{"formula": "Ba2MnCl6", "sg": "P2_1/c", "xc": "r2SCAN+U+rVV10", "formation energy per atom [eV/atom]": -2.51}
{"formula": "Cs2TaNiSe4", "sg": "C2/c", "xc": "r2SCAN+rVV10", "formation energy per atom [eV/atom]": -1.11}
{"formula": "AgNiSnS4", "sg": "Imma", "xc": "r²SCAN", "formation energy per atom [eV/atom]": -0.38}
{"formula": "ZrIrCu", "sg": "Cmcm", "xc": "r²SCAN", "formation energy per atom [eV/atom]": -0.65}
{"formula": "Sc13Ni2", "sg": "P-1", "xc": "r²SCAN", "formation energy per atom [eV/atom]": -0.05}
{"formula": "Co3Ni", "sg": "Pmm2", "xc": "r²SCAN", "formation energy per atom [eV/atom]": 0.00}
{"formula": "Mg3NbPd12", "sg": "P4/mmm", "xc": "r²SCAN", "formation energy per atom [eV/atom]": -0.48}
{"formula": "ScNiCuGa", "sg": "F-43m", "xc": "r²SCAN", "formation energy per atom [eV/atom]": -0.46}
{"formula": "K3Cr(AsO4)2", "sg": "P-3m1", "xc": "r2SCAN+U", "formation energy per atom [eV/atom]": -1.92}
{"formula": "LaMgPt2Zn2", "sg": "P-3m1", "xc": "r²SCAN", "formation energy per atom [eV/atom]": -0.86}
{"formula": "NbWPd", "sg": "P4/nmm", "xc": "r²SCAN", "formation energy per atom [eV/atom]": -0.19}
{"formula": "Mn2Au8Zn", "sg": "C2/m", "xc": "r²SCAN", "formation energy per atom [eV/atom]": -0.20}
{"formula": "GdTaO4", "sg": "Cmc2_1", "xc": "r²SCAN", "formation energy per atom [eV/atom]": -3.44}
{"formula": "C7H10N6O8S", "sg": "P-1", "xc": "r2SCAN+rVV10", "formation energy per atom [eV/atom]": -0.28}
{"formula": "TiVC", "sg": "Pnma", "xc": "r²SCAN", "formation energy per atom [eV/atom]": -0.63}
{"formula": "CuPd2S4", "sg": "Fd-3m", "xc": "r²SCAN", "formation energy per atom [eV/atom]": -0.32}
{"formula": "Ti2Ir3In", "sg": "P4/mmm", "xc": "r²SCAN", "formation energy per atom [eV/atom]": -0.75}
{"formula": "CuAu14Si", "sg": "Amm2", "xc": "r²SCAN", "formation energy per atom [eV/atom]": 0.04}
{"formula": "Bi3BS6", "sg": "Cmc21", "xc": "r²SCAN", "formation energy per atom [eV/atom]": -0.37}
{"formula": "CaIn5Ga", "sg": "P4/mmm", "xc": "r²SCAN", "formation energy per atom [eV/atom]": -0.21}
{"formula": "NaTl2AgF8", "sg": "I-4m2", "xc": "r²SCAN", "formation energy per atom [eV/atom]": -2.04}
{"formula": "KZnScF6", "sg": "Imma", "xc": "r²SCAN", "formation energy per atom [eV/atom]": -3.42}
{"formula": "Zr3TiCo3", "sg": "C2/m", "xc": "r²SCAN", "formation energy per atom [eV/atom]": -0.18}
{"formula": "Sr2Pt3ZnSn4", "sg": "P-4m2", "xc": "r²SCAN", "formation energy per atom [eV/atom]": -0.75}
{"formula": "Na2AgMnBr5", "sg": "Cmc21", "xc": "r2SCAN+U+rVV10", "formation energy per atom [eV/atom]": -1.25}
{"formula": "BaCuAu", "sg": "P-6m2", "xc": "r²SCAN", "formation energy per atom [eV/atom]": -0.47}
{"formula": "YbRuRhGe2", "sg": "I-4m2", "xc": "r²SCAN", "formation energy per atom [eV/atom]": -0.78}
{"formula": "V6FeRh", "sg": "Cmmm", "xc": "r²SCAN", "formation energy per atom [eV/atom]": -0.18}
{"formula": "RaAgBr3", "sg": "C2/m", "xc": "r2SCAN+rVV10", "formation energy per atom [eV/atom]": -1.62}
{"formula": "ScAu2Zn2", "sg": "P2_1/m", "xc": "r²SCAN", "formation energy per atom [eV/atom]": -0.50}
{"formula": "Ag4PbP10", "sg": "R3m", "xc": "r²SCAN", "formation energy per atom [eV/atom]": -0.07}
{"formula": "Li4CeY3S8", "sg": "R-3m", "xc": "r²SCAN", "formation energy per atom [eV/atom]": -2.10}